* substitutional N_O in the TiN(001)-electrode/a-HfO$_2$/TiN(001)-electrode stack, 4.5 angstrom from the electrode's outer atomic plane at interface no. 1, inside non-crystalline HfO$_2$, bonding partners 3 Hf, 8.6×10¹³ per square centimetre: DFT-r2SCAN (remark: one site in one model; the defect moves or rebonds away from this site) number of Bader electrons that the electrode gains from the defect -0.37, Bader charge of the N atom -1.70 e, length of the N atom's shortest bond, to Hf 2.040 Å